First-principles data

[ΔSCF r²SCAN with transition dipole from the orbitals] NV⁻ in 3C-SiC at (+1.45, +1.45, −1.1)% strain: radiative decay time = 75.5 ns
[ΔSCF r²SCAN with transition dipole from the orbitals] 3C-SiC:NV⁻ (Ge cap, C back, strain (−2, −2, +1.6)%): radiative decay time = 29.8 ns
[r²SCAN ΔSCF energy and orbital transition dipole, with a fixed refractive index] hBN with C on B(-1,0) B(1,2) N(0,1) N(1,1) and O on N(-1,1) and Be on B(-1,1) at (+2.5, +2.5)% strain: radiative decay time = 10.8 ns